Computed values

BiLiO3 (R-3c), (11-20) surface, film thickness 8.2 Å; PBE; electron affinity: 7.0 eV
Na2Te (Fm-3m), (110) surface, 15.5 Å film; LDA; electron affinity: 3.0 eV
quartz (SiO2) (P3221), (0001) surface, film thickness 9.1 Å; PW91; electron affinity: 4.7 eV [experiment: SiO2 (phase not stated): electron affinity 0.9 eV]
Cd2SeTe (R3m), (11-20) surface, film thickness 9.1 Å; PBE; electron affinity: 4.2 eV
PtSSe, sheet; PBE (remark: doubtful); electron affinity: 4.0 eV
ZnSe, (10-10) film, about 10 Å thick, with Te for the outermost Se; PBE0@PBE; electron affinity: 3.2 eV
Sn3SiS4Se4, 2D sheet; LDA (remark: doubtful); electron affinity: 5.8 eV
zinc-blende SiGe, (110) surface, H-terminated 5.9 Å slab; LDA; electron affinity: 3.4 eV
rutile TiO2 (P42/mnm), (100) surface, 6.9 Å film; PBEsol; electron affinity: 5.6 eV [experiment: TiO2 (rutile, P42/mnm): electron affinity 4 eV (single crystal, vacuum-reduced n-type, derived using Au work function 4.9 eV, Au Schottky barrier height)]
t-HfO2, (100) surface, film thickness 9.0 Å; revPBE; electron affinity: 1.7 eV [experiment: HfO2 (phase not stated): electron affinity 2.5 eV]
Mg3SSeTe (Imm2), (100) surface, film thickness 4.3 Å; HSE06 (remark: doubtful: the cells may differ in a second way, such as a distortion that only some of them made, so their differences needn't come from the stated change); electron affinity: 2.7 eV
rock-salt MgO, (001) surface, film thickness 8.5 Å; HSEsol; electron affinity: 1.5 eV [experiment: MgO (rocksalt, Fm-3m): electron affinity 0.85 eV (300 K)]
LaCuOTe (P4/nmm), (100) surface, 4.2 Å film; PBE; electron affinity: 2.7 eV
FeOCl-type TiNBr, 2D sheet, 1-layer slab; PBEsol; electron affinity: 5.8 eV
BN (P-6m2), 2D sheet, 1-layer slab; rSCAN; electron affinity: 0.9 eV [experiment: BN (cubic, F-43m): electron affinity -0.3 eV]
AlInSc3N5 (I4mm), (110) surface, film thickness 8.9 Å; PBEsol; electron affinity: 3.1 eV